## CsK3V4N8 in P-4m2
WC results
remark: doubtful: the cell and its end members may not have kept one structure
ΔH_mix relative to CsVN2 (Fd-3m) and KVN2 (Fd-3m): -0.971 meV/atom